Calculated properties

mBEEF gives orthorhombic PdNi in Cmcm, orthorhombic ((100)-layered antiferromagnetic order) a magnetic moment per atom of 0.0 μB/atom.

DFT (r2SCAN) gives Heusler MnCo$_2$Ge (biaxial ε$_∥$ = -1%, (111) plane) a magnetic moment per atom of 1.3 μB/atom. In experiments on unstrained MnCo2Ge (Fm-3m), the saturation moment per atom is 1.27 μB (low temperature compared to Tc, SQUID magnetometry).

mBEEF predicts that cubic BaVS$_3$ in Pm$\bar{3}$m, cubic (remark: doubtful) has a magnetic moment per atom of 0.2 μB/atom.

HLE17 gives monoclinic Cs$_4$IrS$_4$ in C2/m, monoclinic (+3% uniaxial deformation along [100], cell otherwise fixed) (remark: not the ground state) a magnetic moment per atom of 0.3 μB/atom.